C<sub>6</sub>H<sub>6</sub>Cl<sub>2</sub>N<sub>2</sub>O in P-1 was studied in DFT-LDA (remark: doubtful), where its average electron effective mass equals 3.93 m₀.